First-principles data

We ran r2SCAN meta-GGA on BiLa2CsO6 (F-43m) and found that its total magnetic moment per atom is 0.00 Bohr magnetons per atom.